| Compound | Symmetry | System | Functional | Result |
|---|---|---|---|---|
| Ga3As2Sb | R3 | - | AM05 | calculated energy of the lowest unoccupied state relative to the highest occupied state 0.000 eV |
| monoclinic Mn2Cl2BrI | No. 8 | Mn-site In (next to 3 Br and 3 Cl), on 1 of 8 sublattice sites | Hartree-Fock | calculated energy of the lowest unoccupied state relative to the highest occupied state 6.418 eV |
| cubic Ga4W | No. 229 | - | r²SCAN+D3(BJ)-ATM | calculated energy of the lowest unoccupied state relative to the highest occupied state 0.000 eV |
| BeTi | Pm-3m | neutral Ti-on-Be antisite, 64-atom cell | DFT-HSE06 | calculated energy of the lowest unoccupied state relative to the highest occupied state 0.000 eV; maximum site-projected spin moment 1.450 μB |